DFT (PBEsol) gives Ge_Ni⁰ (site 2 of 3) in Y₂Ni₄SnGe₃ [No. 115] (relative to the pure elements, supercell of 30 atoms) (remark: doubtful) a defect formation energy of 0.84 eV.
DFT (LDA) predicts that Mn_Cu (site 1 of 2) in ZrCu₆Ga₆ [No. 71] (doped with 16.7% manganese) has a N(E) within ~0.4 eV of E_F of 0.455 states/eV per atom, a spin polarization near E_F of -19.79 %, a cell spin magnetic moment of 2.601 μB and a maximum site-projected spin moment of 2.430 μB.